Within r2SCAN+rVV10 with HSE06 band edges, C2/m As2Te3(201) on Pm-3m CsAu(110) is found to have a valence band step from CsAu to As2Te3 of -0.664 eV and a conduction band step from CsAu to As2Te3 of -1.07 eV.